{"compound": "rhombohedral Al6As3GaSb4", "space_group": "R3m", "method": "r2SCAN", "formation energy per atom [eV per atom]": -0.37}
{"compound": "rhombohedral Mn3O6W", "space_group": "R-3", "method": "r²SCAN+rVV10", "remark": "not the ground state", "formation energy per atom [eV per atom]": -2.17}